Computed values

Task: estimate the r2SCAN+rVV10 with HSE06 band edges result for Cu on Bi's site in rhombohedral Bi2Se3 (R-3m) (with the pure elements as reservoirs) (remark: not checked against measurements).
Answer: formation energy with Fermi level in mid gap 1.41 eV and most stable charge with Fermi level in mid gap -2 e

Task: estimate the rev-vdW-DF2 with HSE06 band edges result for a Ta interstitial defect (Ta<sub>i</sub>) in zircon-type hafnium orthosilicate (with the pure elements as reservoirs) (remark: a lower state may be missing; an unsure finite-size correction; not checked against measurements).
Answer: formation energy with Fermi level in mid gap 6.13 eV and most stable charge with Fermi level in mid gap 3 e

Q: What does r2SCAN with HSE06 band edges give for Au at the W position (Au<sub>W</sub>) in tungstic oxide (WO<sub>3</sub>) (No. 14) (with the pure elements as reservoirs) (remark: not checked against measurements)?
A: The formation energy with Fermi level in mid gap is 12.30 eV and the most stable charge with Fermi level in mid gap is -1 e.

Q: What does HSE06 give for Au on Ba's site in tetragonal BaTiO3 (P4mm) (with the pure elements as reservoirs) (remark: the perfect host is probably unstable at 0 K; not checked against measurements)?
A: The formation energy with Fermi level in mid gap is 7.93 eV, the most stable charge with Fermi level in mid gap is 1 e, the formation energy with Fermi level at valence band top (charge +1) is 6.25 eV and the formation energy with Fermi level at valence band top (charge -1) is 10.09 eV.

Q: What does rev-vdW-DF2 with HSE06 band edges give for K at the B position (K<sub>B</sub>) in zincblende boron phosphide (with the pure elements as reservoirs) (remark: not converged with the cell's size; not checked against measurements)?
A: The formation energy with Fermi level in mid gap is 8.71 eV and the most stable charge with Fermi level in mid gap is 0.00 e.

Q: What does r2SCAN with HSE06 band edges give for Ba on B's site in cubic BAs (F-43m) (with the pure elements as reservoirs) (remark: not converged with the cell's size; not checked against measurements)?
A: The formation energy with Fermi level in mid gap is 7.27 eV and the most stable charge with Fermi level in mid gap is 0.00 e.

Q: What does rev-vdW-DF2 with HSE06 band edges give for Ca on Te's site in α-TeO2 (P41212) (with the pure elements as reservoirs) (remark: not converged with the cell's size; not checked against measurements)?
A: The formation energy with Fermi level in mid gap is -4.52 eV and the most stable charge with Fermi level in mid gap is -2 e.

Q: What does r2SCAN with HSE06 band edges give for a Si interstitial defect (Si<sub>i</sub>) in hexagonal lanthanum(III) oxide (in the growth that favours it most, with chemical potentials relative to the elements of -0.27 eV for Si) (remark: a lower state may be missing; an unsure finite-size correction; not checked against measurements)?
A: The formation energy with Fermi level in mid gap is 0.09 eV.

Task: estimate the r2SCAN+rVV10 with HSE06 band edges result for Sr at the Mo position (Sr<sub>Mo</sub>) in 3R-molybdenum(IV) sulfide (with the pure elements as reservoirs) (remark: not checked against measurements).
Answer: formation energy with Fermi level in mid gap 3.96 eV and most stable charge with Fermi level in mid gap -1 e

Task: estimate the HSE06 result for Bi on Ga's site in zinc-blende GaP (F-43m) (with the pure elements as reservoirs) (remark: not checked against measurements).
Answer: formation energy with Fermi level in mid gap 3.31 eV, most stable charge with Fermi level in mid gap 0.00 e, formation energy with Fermi level at valence band top (charge +2) 1.76 eV, formation energy with Fermi level at valence band top (charge +1) 2.27 eV and formation energy with Fermi level at valence band top (charge 0) 3.31 eV

Task: estimate the r2SCAN with HSE06 band edges result for Pd at the Li position (Pd<sub>Li</sub>) in ferroelectric LN (No. 161) (with the pure elements as reservoirs) (remark: not checked against measurements).
Answer: formation energy with Fermi level in mid gap 4.05 eV and most stable charge with Fermi level in mid gap 3 e

Task: estimate the HSE06 result for Sc at the In position (Sc<sub>In</sub>) in indium aluminum arsenide (InAl<sub>3</sub>As<sub>4</sub>) (No. 215) (an ordered alloy, with the pure elements as reservoirs) (remark: a hybrid suits this metal reservoir poorly; not checked against measurements).
Answer: formation energy with Fermi level in mid gap -1.04 eV, most stable charge with Fermi level in mid gap 0.00 e and formation energy with Fermi level at valence band top (charge 0) -1.04 eV

Q: What does HSE06 give for a Pt interstitial defect (Pt<sub>i</sub>) in boron carbide (B<sub>4</sub>C) (No. 8) (with the pure elements as reservoirs) (remark: a lower state may be missing; a hybrid suits this metal reservoir poorly; not checked against measurements)?
A: The formation energy with Fermi level in mid gap is 6.40 eV, the most stable charge with Fermi level in mid gap is 0.00 e, the formation energy with Fermi level at valence band top (charge +2) is 5.10 eV, the formation energy with Fermi level at valence band top (charge +1) is 5.52 eV, the formation energy with Fermi level at valence band top (charge 0) is 6.40 eV and the formation energy with Fermi level at valence band top (charge -2) is 12.57 eV.

Q: What does HSE06 give for Ce at the Sc position (Ce<sub>Sc</sub>) in scandium aluminum nitride (ScAl<sub>7</sub>N<sub>8</sub>) (No. 8) (an ordered alloy, with the pure elements as reservoirs) (remark: a hybrid suits this metal reservoir poorly; not checked against measurements)?
A: The formation energy with Fermi level in mid gap is 2.19 eV, the most stable charge with Fermi level in mid gap is 1 e, the formation energy with Fermi level at valence band top (charge +1) is -0.48 eV and the formation energy with Fermi level at valence band top (charge 0) is 2.42 eV.

Task: estimate the r2SCAN with HSE06 band edges result for Au at the Y position (Au<sub>Y</sub>) in YAG (yttrium aluminum garnet) (with the pure elements as reservoirs) (remark: not checked against measurements).
Answer: formation energy with Fermi level in mid gap 11.25 eV and most stable charge with Fermi level in mid gap -1 e

Task: estimate the r2SCAN+rVV10 with HSE06 band edges result for Mo at the Bi position (Mo<sub>Bi</sub>) in BiSbTe<sub>3</sub> (No. 10) (an ordered alloy, with the pure elements as reservoirs) (remark: an unsure finite-size correction; not checked against measurements).
Answer: formation energy with Fermi level in mid gap 0.79 eV and most stable charge with Fermi level in mid gap 0.00 e

Q: What does HSE06 give for interstitial W in Al4Sb3As (P-43m) (an ordered alloy, with the pure elements as reservoirs) (remark: a lower state may be missing; a hybrid suits this metal reservoir poorly; not checked against measurements)?
A: The formation energy with Fermi level in mid gap is 3.77 eV, the most stable charge with Fermi level in mid gap is 1 e, the formation energy with Fermi level at valence band top (charge +2) is 2.73 eV, the formation energy with Fermi level at valence band top (charge +1) is 3.06 eV and the formation energy with Fermi level at valence band top (charge 0) is 3.83 eV.

Task: estimate the r2SCAN+rVV10 with HSE06 band edges result for Li at the Mo position (Li<sub>Mo</sub>) in 2H-molybdenum ditelluride (No. 194) (with the pure elements as reservoirs) (remark: not checked against measurements).
Answer: formation energy with Fermi level in mid gap 2.29 eV and most stable charge with Fermi level in mid gap -1 e

Task: estimate the HSE06 result for a Mo interstitial defect (Mo<sub>i</sub>) in Al<sub>2</sub>SbAs (No. 115) (an ordered alloy, with the pure elements as reservoirs) (remark: a lower state may be missing; a hybrid suits this metal reservoir poorly; not checked against measurements).
Answer: formation energy with Fermi level in mid gap 2.28 eV, most stable charge with Fermi level in mid gap 1 e, formation energy with Fermi level at valence band top (charge +2) 1.45 eV, formation energy with Fermi level at valence band top (charge +1) 1.61 eV and formation energy with Fermi level at valence band top (charge 0) 2.44 eV

Q: What does rev-vdW-DF2 with HSE06 band edges give for B on Sb's site in GaAlSb2 (P-4m2) (an ordered alloy, with the pure elements as reservoirs) (remark: not checked against measurements)?
A: The formation energy with Fermi level in mid gap is 1.59 eV and the most stable charge with Fermi level in mid gap is -2 e.

Task: estimate the rev-vdW-DF2 with HSE06 band edges result for Ga at the Mg position (Ga<sub>Mg</sub>) in magnesium zinc selenide (MgZn<sub>7</sub>Se<sub>8</sub>) (No. 216) (an ordered alloy, with the pure elements as reservoirs) (remark: not checked against measurements).
Answer: formation energy with Fermi level in mid gap 1.25 eV and most stable charge with Fermi level in mid gap 1 e

Task: estimate the r2SCAN with HSE06 band edges result for a Zn interstitial defect (Zn<sub>i</sub>) in luzonite Ga<sub>3</sub>AlAs<sub>4</sub> (No. 215) (an ordered alloy, with the pure elements as reservoirs) (remark: a lower state may be missing; the guest may have taken a host atom's site; not checked against measurements).
Answer: formation energy with Fermi level in mid gap 2.32 eV and most stable charge with Fermi level in mid gap 0.00 e

Q: What does rev-vdW-DF2 with HSE06 band edges give for Cr at the Ga position (Cr<sub>Ga</sub>) in gallium aluminum phosphide (GaAl<sub>3</sub>P<sub>4</sub>) (No. 215) (an ordered alloy, with the pure elements as reservoirs) (remark: not checked against measurements)?
A: The formation energy with Fermi level in mid gap is 1.79 eV and the most stable charge with Fermi level in mid gap is 0.00 e.

Task: estimate the rev-vdW-DF2 with HSE06 band edges result for a K interstitial defect (K<sub>i</sub>) in bromellite (beryllia) (with the pure elements as reservoirs) (remark: a lower state may be missing; not checked against measurements).
Answer: formation energy with Fermi level in mid gap 10.71 eV and most stable charge with Fermi level in mid gap 1 e